Q: What does HSE give for Si dangling bond back-bonded to two N and one O near the Si2N2O/Si(001) interface (distance from interface 2 into the amorphous Si2N2O: 3.4 Å) (remark: one site in one model; one charge is only metastable; this method missed its lab check)?
A: The transition level above valence band of amorphous Si2N2O (+1/-1) is 3.28 eV, the transition level below conduction band of amorphous Si2N2O (+1/-1) is 1.72 eV, the transition level above valence band of Si (0/-1) is 1.46 eV, the transition level below conduction band of Si (0/-1) is -0.33 eV, the transition level above valence band of amorphous Si2N2O (0/-1) is 3.12 eV and the transition level below conduction band of amorphous Si2N2O (0/-1) is 1.89 eV.